{"compound": "oxygen on the (111) face of nickel subjected to +5% strain", "method": "r²SCAN", "O adsorption energy at 1/4 ML [eV]": -2.63, "O adsorption energy from 1/4 to 1/2 ML [eV]": -2.15, "O adsorption energy from 1/2 to 1 ML [eV]": -0.686, "upright O vibration at 1/4 ML [cm⁻¹]": 453}
{"compound": "oxygen on W(110), after 2 L of O2 at 450 K", "method": "kinetic Monte Carlo on the mean of r²SCAN and BEEF-vdW", "oxygen coverage [ML]": 0.18}